Simulation summary

## dinickel silicide (space group Pnma), hop of a host Ni atom into an adjacent Ni vacancy, 2.54 Å hop, Δr = (-0.29, -0.5, 0.15) in fractional coordinates, Ni 4c site (NN Si, 2.32 Å) → Ni 4c site (NN Si, 2.29 Å)
RPBE + a wind-force scattering model results
remark: the same calculation in r2SCAN missed its lab check; its sign is often wrong in transition metals
K (= Z*w·ρ, j ∥ jump direction, negative along the electron flow): -138 micro-ohm cm

## gaseous SnMe3F, name: fluorotrimethyltin
ωB97M-V//ωB97X-D3(BJ) results
remark: not checked against measurements
vertical ionization potential: 10.19 eV
first adiabatic ionization energy: 9.23 eV

## uncovered (110) face of molybdenum, Cl atom (bonded to Hf, and to Mo of the surface; one of 3 alike) of intact adsorbed HfCl4, surface coverage 0.89 nm⁻²
r2SCAN+rVV10 results
d_Cl-Hf: 2.47 Å
chlorine–molybdenum bond distance to the surface: 2.61 Å
height h above the top non-H atom of the adsorbate-free slab: 2.7 Å

## amorphous indium gallium oxide with an atomic In:Ga ratio of 3:1, O atom (bonded to 2 In and 1 Ga; 3.48 Å from the defect) at interstitial H (charge -1; as a hydroxyl; nearest metals Ga at 2.5 Å, Ga at 2.5 Å, In at 2.5 Å, In at 2.6 Å and In at 2.7 Å)
HSE06 on r2SCAN geometries results
remark: such values missed their lab check; a learned potential made the glass; metals trap two of the electrons, and in HSE06 such forms are almost never as stable as charge +1
¹⁷O quadrupole coupling constant (C_Q): 4.77 MHz

## Al solute atom at the [001] symmetric tilt Σ5 (310) grain boundary in face-centred cubic Cu, Γ = 1/0.81 atoms/nm²
r2SCAN results
remark: this method missed its lab check
solute binding energy at the most stable site relative to a substitutional site in bulk Cu, negative if bound: -0.19 eV

## the aqueous conversion of [Al(C6H13NO4)(OH)(H2O)4]²⁺ (octahedral, singlet, ligand bound by 1 carboxyl O, protonated at alcohol O ×2 and amine N) to [Al(C6H12NO4)(H2O)3]²⁺ (octahedral, singlet, ligand bound by 1 alcohol OH, 1 amine N and 1 carboxyl O, protonated at alcohol O and coordinated alcohol O), balanced by liquid water; ligand, in any protonation state: bicinate
r2SCAN-D4/SMD//B3LYP-D4 with no outer waters results
remark: not checked against measurements
ΔG° at 25 °C: 7.9 kJ mol⁻¹

## zinc-blende InP (space group F-43m), As on P's site
r2SCAN+rVV10 with HSE06 band edges results
stable dopant charge state q (the only one): 0.00 e

## BSG dielectric containing four boron atoms per 15 silicon atoms (represented by Si30B8O72), reaction B-O + NH3 → B-NH2 + H-O of one molecule with one B-O bond, at one 1.36 Å bond picked for a low transition state, with the attacked B bonded to 3 O, and the leaving O to 1 B and 1 Si at an angle of 141° to the bond, in the product
r2SCAN+rVV10 results
remark: the glass is a bond-switching model
B(attacked)–O(leaving) distance: 2.92 Å
distance between the attacked B and the N of the molecule: 1.41 Å
internuclear distance r from the transferred H to the N of the attacking molecule: 1.93 Å
leaving O–transferred H separation: 0.97 Å

## adsorbed CH3CH2C on N/Ti-terminated TiN(100)
RPBE//rev-vdW-DF2 results
remark: the same calculation in rev-vdW-DF2 missed its lab check
ΔEf [CH4(g)/H2(g) reference]: 4.53 eV

## hydroxylated MgO(111), with 13.1 bridging OH per nm², reaction O-H* + HfCl4 → O-HfCl3* + HCl (first ligand exchange), 0.91 nm² cell
transition-state theory on ωB97M-V//r2SCAN+rVV10 results
remark: r2SCAN+rVV10 missed its lab check on barriers
log10 k_ads→TS (k in s⁻¹) at 100 °C: 6.5
log10 k_ads→TS (k in s⁻¹) at 200 °C: 7.9
log10 k_ads→TS (k in s⁻¹) at 300 °C: 8.8
log10 k_ads→TS (k in s⁻¹) at 400 °C: 9.4

## Cd-doped Pbcn HfO2 (3.12 cat.% Cd) with compensating O vacancies on 1.56% of O sites, 0 GPa, Hf31CdO63 quasirandom supercell, single configuration
r2SCAN results
remark: not checked against measurements
energy above the polar orthorhombic phase (Pca2_1): 41.2 meV per formula unit

## gas-phase ion-pair formation e⁻ + ZrF4(SMe2) → ZrF4⁻ + Me2S⁺ + e⁻
B2GP-PLYP-D3(BJ)//ωB97X-D3(BJ) results
remark: not checked against measurements
reaction threshold energy from thermochemistry at 0 K: 8.77 eV

## gas-phase reaction RuO3 → RuO + O2
transition-state theory on PBE0-D3(BJ) with Lindemann falloff results
remark: the same calculation in ωB97M-V missed its lab check on main-group rates; the saddle lies below the separated products; spin-orbit coupling is treated only roughly; the products need a change of spin
log10 of the upper limit to the rate constant in s⁻¹ at 300 °C in 100 Pa of N2: -21.7

## beta-silicon nitride, Ge_Si center, -2 charge state, Ge relaxes to an interstitial-like position next to the vacated site
r2SCAN results
on-site force constant of Ge along the softest direction: 13.0 eV/Å²
intermediate principal value of the onsite force-constant tensor Φii of the germanium atom: 13.3 eV/Å²
maximum principal value of the onsite force-constant tensor Φii of the germanium atom: 23.3 eV/Å²

## antipolar orthorhombic (Pbca) ZrO2, clamped to the polar phase's (111) plane at -2% biaxial strain, in its own lowest orientation
r2SCAN+rVV10 results
remark: not checked against measurements
shortest lattice parameter of the pseudocubic cell: 5.004 Å
median of the three pseudocubic lattice parameters: 5.048 Å
largest pseudocubic lattice parameter: 5.222 Å

## Kr + Sr system (two neutral atoms in free space), different orbitals for different spins, lowest state found
scalar-relativistic ωB97M-V results
remark: unlike r2SCAN's
net unpaired electron count at an internuclear distance of 1 Å: 0.00
net unpaired electron count at an internuclear distance of 1.2 Å: 2
net unpaired electron count at an internuclear distance of 1.3 Å: 2

## amorphous In-Zn oxide (In:Zn = 1:5), In atom (neighbours O at 2.09, 2.13, 2.16, 2.19 and 2.24 Å; nearest metal Zn at 2.97 Å; 3.26 Å from the defect) at interstitial H (charge 0; as H on metal; nearest metals Zn at 1.6 Å, Zn at 1.8 Å, In at 2.7 Å, Zn at 2.9 Å and Zn at 2.9 Å)
LAK on r2SCAN geometries results
remark: a learned potential made the glass; the structure isn't a minimum in HSE06; this form is never the stable one in HSE06
atomic s spin population ρs in the PAW sphere: -0.002 electrons
p component of the local spin magnetization in the PAW sphere: -0.002 electrons
d contribution to the atomic spin moment inside the PAW sphere: 0.000 electrons

## carbon in-diffusion at Rh(111), 1.8 C atoms per nm², from the lowest-energy adsorption site to the lowest-energy subsurface site at depth ≤ 2.15 Å
rev-vdW-DF2 + harmonic transition-state theory results
common logarithm of the first-order rate constant (s⁻¹) at 200 °C: 1.2
common logarithm of the first-order rate constant (s⁻¹) at 300 °C: 3.2
common logarithm of the first-order rate constant (s⁻¹) at 400 °C: 4.7

## hydroxylated wz-ZnO(0001) with 5.6 bridging OH per nm², reaction O-H* + SnMe4 → O-SnMe3* + CH4 (first ligand exchange), 1.08 nm² simulation cell
RPBE//r2SCAN+rVV10 results
remark: not checked against measurements; the polar slab has an unscreened field
precursor-state adsorption energy before reaction (negative = bound): 0.75 eV
ΔE_rxn from the separated reactants to the separated products: -0.03 eV
reaction energy ΔE, separated reactants → separated products, at the most favorable site found: -0.25 eV
ΔE_rxn from the separated reactants to the adsorbed products, prior to desorption: 0.30 eV
energy required to desorb the gaseous product: -0.33 eV

## boron arsenide (space group F-43m), extrinsic Frank partial, Burgers vector 1/3⟨111⟩, line along ⟨110⟩, fault plane (111), core structure: 5/7 ring, with every atom fourfold, dipole array with cores 17 Å apart
r2SCAN results
remark: the same calculation in HSE06 missed its lab check; the cell has little or no gap, so it may not be converged; bands overlap or are partly filled
E_HOMO − E_VBM(bulk) over both dislocation cores, with bulk Eg = 1.4 eV: 0.25 eV
lowest unoccupied level relative to the bulk VBM (over both cores, bulk band gap 1.4 eV): 0.24 eV

## aqueous cleavage of the Si-C bond of Si(OH)3-CH2SiH3 (a cluster model of SiC or SiCO) by HF with H3O⁺, 3 further explicit waters, etchant at 1 mol/L, its parts already together, dissociative path
ωB97M-V/C-PCM//B3LYP-D4 results
remark: this method missed its lab check; no saddle was found, so a constrained structure stands in for it
Gibbs energy of the second transition state relative to the separated reactants (Si-C breaks, 25 °C): 134.0 kJ/mol

## molybdenum phosphide (space group P-6m2), Al solute, chemical potentials bounded by the elemental phases or spontaneous vacancy formation, competing compounds not considered
PBEsol on r2SCAN geometries results
remark: the same calculation in r2SCAN missed its lab check
equilibrium activation energy Q for diffusion via P vacancies in the Mo-rich limit, measured from its lowest-energy site: 3.62 eV
activation energy for P-vacancy-mediated diffusion at equilibrium under P-rich conditions, referenced to the most stable site: 6.13 eV

## a-HfO2 (6.7 OH/nm²), reaction [C5H7O2]* + Hf(NMe2)4 → NMe2* + [C5H7O2]Hf(NMe2)3* (Hf(NMe2)4 = tetrakis(dimethylamido)hafnium) at a full inhibitor layer of acetylacetone (enol) (bound by Hacac + OH* → C5H7O2* + H2O; 3.3 per nm²), lateral cell area 1.19 nm², under 10 Pa of gas
transition-state theory on HSE06-D3(BJ)//r2SCAN+rVV10 results
remark: not checked against measurements; a product has no bond to the surface, and might desorb; from a constrained structure, not a true saddle; one patch of a glass that a learned potential made; with estimated vibrations
log10 of the backward rate constant (s⁻¹) at 250 °C: -4.9

## Mo((CH3)3CN)2(NH) adsorbed on Mo/N-terminated β-Mo2N(001)
rev-vdW-DF2 results
remark: this method missed its lab check
formation energy (reference phases: Mo(s), CH4(g), NH3(g), H2(g)): 2.77 eV